WC predicts that Au1 Cu3 Sn4 Sr2 in P1, no. 1 (remark: doubtful: it includes the strain energy of another functional's geometry) has an alloy formation enthalpy from the C2/m parent compounds SrCu2Sn2 and SrAu2Sn2 of -0.745 meV/atom.